{"formula": "Ta4Nb4Pb", "sg": "Imm2, orthorhombic", "xc": "r2SCAN+rVV10", "remark": "doubtful: the cells may differ in a second way, such as a distortion that only some of them made, so their differences needn't come from the stated change", "density of states within about 0.4 eV of the Fermi energy [states/eV per atom]": 0.862, "Nb8Pb–Ta8Pb mixing energy (I4/mmm endmembers as reference) [meV/atom]": -5.945}